Ta$_2$O$_5$(100) (C2/c) contacted by Al(100) (Fm$\bar{3}$m), fit 2 / r2SCAN+rVV10 with HSE06 band edges (remark: this method failed a lab check: a barrier's change between two metals on one substrate) / n-type barrier height: 0.340 eV / p-type barrier height: 4.35 eV
Fm-3m Ar(111) on P-3m1 MgAl2C2(0001), fit 2 / r2SCAN+rVV10 / ideal work of separation: 0.136 J m⁻² / shortest film–substrate distance: 3.60 Å / interfacial dipole energy: -0.244 eV
PtSb(10$\bar{1}$1) (P6$_3$/mmc)/TiN(100) (Fm$\bar{3}$m) / r2SCAN+rVV10 / ideal work of separation: 2.02 J m⁻² / shortest film–substrate distance: 2.05 Å / interfacial contact potential: 2.15 eV
Pd(110) (Fm$\bar{3}$m)/LaYO$_3$(100) (Pnma) / r2SCAN+rVV10 (remark: this method failed a lab check: work of separation) / ideal work of separation: 1.62 J m⁻²
I-42d CuAlSe2(110) on F-43m YPtSb(110), fit 2 / r2SCAN+rVV10 with HSE06 band edges / valence band offset E$_v$(film) − E$_v$(substrate): -1.11 eV / conduction band offset E$_c$(film) − E$_c$(substrate): 0.556 eV
HfSSe on MoSeS / r2SCAN+rVV10 / areal binding energy: 15.6 meV/Å² / interlayer distance: 3.42 Å / interface dipole potential step: -0.00905 eV
TaN(10$\bar{1}$0) (P$\bar{6}$m2)/Cu(100) (Fm$\bar{3}$m), fit 4 / r2SCAN+rVV10 / ideal work of separation: 2.07 J m⁻² / shortest film–substrate distance: 1.95 Å / interfacial contact potential: 0.943 eV
monolayer MoTe2 on Cu(111) / r2SCAN+rVV10 with HSE06 band edges (remark: this method failed a lab check: a barrier's change between two contacts, against spectra) / n-type barrier height: 0.556 eV / p-type barrier height: 0.820 eV
amorphous Al0.8Nb0.2O1.7 on GaN / r2SCAN with hybrid band edges (remark: a learned potential made the glass; this method failed a lab check: barrier for electrons) / electron barrier height: 2.11 eV
F-43m GaP(111)B on R-3m YOF(0001) / r2SCAN+rVV10 / ideal work of separation: 0.501 J m⁻² / shortest film–substrate distance: 1.92 Å / interfacial dipole energy: 0.662 eV
SiTe$_2$(0001) (P$\bar{3}$m1)/CaCO$_3$(0001) (R$\bar{3}$c) / r2SCAN+rVV10 / shortest film–substrate distance: 3.00 Å / interfacial dipole energy: 0.148 eV
KTa$_{0.5}$Nb$_{0.5}$O$_3$–PbSnO$_3$ heterointerface on a (001) KTa$_{0.5}$Nb$_{0.5}$O$_3$ substrate / a dielectric-dependent hybrid + SOC / valence band offset E$_v$(first layer) − E$_v$(second layer): -0.483 eV / calculated band gap E$_g$ of the first layer: 3.29 eV / calculated band gap E$_g$ of the second layer: 3.18 eV
AlInAs$_2$(100) (P$\bar{4}$m2) [zincblende (110)] contacted by C(0001) (P6$_3$/mmc), fit 2 / r2SCAN+rVV10 with HSE06 band edges (remark: this method failed a lab check: a barrier's change between two metals on one substrate) / n-type barrier height: 0.551 eV / p-type barrier height: 0.847 eV
BaSi$_6$ in contact with Si(001) / r2SCAN with HSE06 band edges / n-type barrier height: 0.581 eV / p-type barrier height: 0.538 eV
Fm-3m Pb(100) on Fm-3m RbCl(100) / r2SCAN+rVV10 (remark: this method failed a lab check: work of separation) / ideal work of separation: 0.229 J m⁻²
Co(100) (Fm$\bar{3}$m)/ZnAs(100) (Pbca) / r2SCAN+rVV10 / shortest film–substrate distance: 2.32 Å / interfacial dipole energy: -0.234 eV